DFT results

* Zn₂SSe (P3m1, #156), +1.5% axial strain in the [11-20] direction: GGA-PBE calculated E_g 1.35 eV
* CdMg3O4 (P3m1): HSE06@PBE calculated E_g 2.58 eV